orthorhombic Al₂B₃As₃Sb₂ (space group Imm2) by HSE06 hybrid DFT (remark: doubtful) -> calculated band gap 0.22 eV
MgInSnSb (space group P4mm), +1.5% uniaxial strain along [001], other dimensions held by WC -> calculated band gap 0.00 eV
monoclinic ordered Zr₀.₂₅Ti₀.₇₅S₀.₂₅Se₁.₇₅ (space group Cm) by rev-vdW-DF2 -> calculated band gap 0.00 eV
monoclinic SnPt₃S₈ (space group C2/m), +2.4% equibiaxial strain in (100), other strain components zero by PBE0 -> calculated band gap 2.06 eV
antiperovskite Ca₃SnO by OFR2 (remark: doubtful: the gap is so narrow that the bands may be crossed or inverted) -> calculated band gap 0.10 eV
monoclinic La₂NTeF (space group C2/m) by HSE06 hybrid DFT -> calculated band gap 2.31 eV
monoclinic ordered YSc₀.₅In₀.₅N₂ (space group C2) by DFT (PBEsol) -> calculated band gap 0.70 eV
orthorhombic LiMgIr₄Sn₄ (space group Pmm2), +1.5% equibiaxial strain in (001), other strain components zero by BLYP -> calculated band gap 0.00 eV